Calculated properties

[r2SCAN] Hf2Ti3Sn in Fmmm: bare plasma frequency ωpl = 1.84 eV, rms band velocity at the Fermi level = 2.05 ×10⁵ m/s, bulk resistivity × electron mean free path = 32.7 ×10⁻¹⁶ Ω m², smallest principal plasma frequency = 1.57 eV, largest principal plasma frequency = 2.08 eV, resistivity × MFP along the best axis = 28.4 ×10⁻¹⁶ Ω m²
[r2SCAN+rVV10] WMoTeSeS2 in P3m1: small-sphere absorption in water over the 400–700 nm range = 5.7 μm²/μm³, small-sphere absorption in water over the 700–1350 nm range = 0.81 μm²/μm³
[r2SCAN+rVV10] Ga2Te2S in Cc: electron effective mass m* along a direction tilted 8° from the reciprocal axis a* = 0.30 m_e, effective mass mn* for electrons 8° away from the c axis = 0.42 m_e, me* along b = 0.51 m_e
[r2SCAN+rVV10] CsAcMnS4 in P2_1/m: hole effective mass at 4° from the a axis = 5.1 m_e, effective hole mass parallel to b = 28 m_e